Simulation summary

With RPBE, we obtain for Mn at the Σ9 (114)[1-10] symmetric tilt grain boundary in fcc Cu (0.92 solute atoms per nm²) (remark: the same calculation in r2SCAN missed its lab check; a lower structure may exist) a lowest segregation energy E<sub>seg</sub>,min with respect to the most stable solute site in bulk Cu (negative if bound) of -0.19 eV.